Simulation summary

At the r²SCAN level, LiFe4B4 in P42/n shows a ΔH_f of -0.12 eV/atom.

At the r²SCAN+rVV10 level, LaCu3 in Cmcm shows a ΔH_f of -0.10 eV/atom.

According to r²SCAN, SrBiO3 in C2/m has a ΔH_f of -1.98 eV/atom.

According to r²SCAN, YCuOTe in P4/nmm has a ΔH_f of -2.02 eV/atom.

According to r²SCAN, Ba2Al2GeO3 in R32 has a ΔH_f of -2.27 eV/atom.

At the r²SCAN level, Hg3Pd2Ir3Te6 in Cmcm shows a ΔH_f of -0.24 eV/atom.

At the r²SCAN level, Zr5CuZn3 in I4mm shows a ΔH_f of -0.24 eV/atom.

At the r²SCAN+rVV10 level, LiMg4GaO6 in Cmmm shows a ΔH_f of -2.72 eV/atom.

According to r²SCAN, fcc Hg in Fm-3m (no spin) has a ΔH_f of 0.02 eV/atom.

According to r²SCAN, chromium diarsenide in C2/m (ISPIN = 1) has a ΔH_f of -0.02 eV/atom.

At the r²SCAN level, NbMo4ReSi2 in P-4m2 shows a ΔH_f of -0.34 eV/atom.

According to HSE, Ag2Au4Ga3Al3O12 in Pc has a ΔH_f of -1.45 eV/atom.